First-principles data

amorphous HfO2 with 6.7 OH per 100 Å² of surface, reaction O-H* + Hf(NMe2)4 → O-Hf(NMe2)3* + HNMe2 (Hf(NMe2)4 = tetrakis(dimethylamido)hafnium) at a full inhibitor layer of trimethoxy(propyl)silane (bound by Si(nPr)(OMe)3 + H* → SiC5H13O2* + CH4O; 2.5 per nm²), less one molecule per cell,, at a gas pressure of 10 Pa, in a 1.19 nm² simulation cell
functional: transition-state theory on r2SCAN+rVV10
remark: not checked against measurements; from a constrained structure, not a true saddle; one patch of a glass that a learned potential made; the top may be a constrained point on the way into the layer; with estimated vibrations
log10 of the site-normalised net rate (s⁻¹) at 150 °C, parallel reactions not considered: -7.5
log10 of the site-normalised net rate (s⁻¹) at 250 °C, parallel reactions not considered: -7.5
log10 of the site-normalised net rate (s⁻¹) at 350 °C, parallel reactions not considered: -7.6

amorphous Si3N4 with 4.3×10¹⁴ cm⁻² NH2 and 4.3×10¹⁴ cm⁻² NH, reaction N-H* + Mo(MeCp)(CO)2(NO) → N-Mo(CO)2(NO)* + MeCpH (Mo(MeCp)(CO)2(NO) = dicarbonyl(methylcyclopentadienyl)(nitrosyl)molybdenum), at a gas pressure of 10 Pa, in a 1.16 nm² simulation cell
functional: transition-state theory on ωB97M-V//r2SCAN+rVV10
remark: r2SCAN+rVV10 missed its lab check on sticking probabilities; its edge-sharing tetrahedra may be unusually reactive; one patch of a glass that a learned potential made; the slab has a lower form; with estimated vibrations
log10 of the site-normalised net rate (s⁻¹) at 150 °C, parallel reactions not considered: -11.9
log10 of the site-normalised net rate (s⁻¹) at 250 °C, parallel reactions not considered: -10.1
log10 of the site-normalised net rate (s⁻¹) at 350 °C, parallel reactions not considered: -8.8
log10 of the site-normalised net rate (s⁻¹) at 450 °C, parallel reactions not considered: -7.9

clean TiN(100) surface, reaction Ru(chd)(CO)3 → Ru(chd)(CO)2* + CO* (Ru(chd)(CO)3 = tricarbonyl(1,3-cyclohexadiene)ruthenium) at a full inhibitor layer of butanal (bound by butanal → C4H7O* + ½ H2; 5.6 per nm²), at a gas pressure of 10 Pa, in a 1.78 nm² simulation cell
functional: transition-state theory on optB88-vdW//r2SCAN+rVV10
remark: not checked against measurements; a structure isn't fully relaxed; from a constrained structure, not a true saddle; its electronic state is in doubt; the final products' energy is unknown; with estimated vibrations
log10 of the site-normalised net rate (s⁻¹) at 150 °C, parallel reactions not considered: -57.3
log10 of the site-normalised net rate (s⁻¹) at 250 °C, parallel reactions not considered: -46.9
log10 of the site-normalised net rate (s⁻¹) at 350 °C, parallel reactions not considered: -39.8

AlN(0001) surface terminated by NH2 on three quarters of the top Al and by NH3 on the remaining quarter, reaction N-H* + RuO4 → N-RuO3(OH)*, at a gas pressure of 10 Pa, in a 1.00 nm² simulation cell
functional: transition-state theory on HSE06-D3(BJ)//r2SCAN+rVV10
remark: r2SCAN+rVV10 missed its lab check on sticking probabilities; its electronic state is in doubt; the polar slab has an unscreened field; the product can fall back, so it assumes a further step that takes 1 s
log10 of the site-normalised net rate (s⁻¹) at 150 °C, parallel reactions not considered: -26.0
log10 of the site-normalised net rate (s⁻¹) at 250 °C, parallel reactions not considered: -23.5
log10 of the site-normalised net rate (s⁻¹) at 350 °C, parallel reactions not considered: -21.8
log10 of the site-normalised net rate (s⁻¹) at 450 °C, parallel reactions not considered: -20.6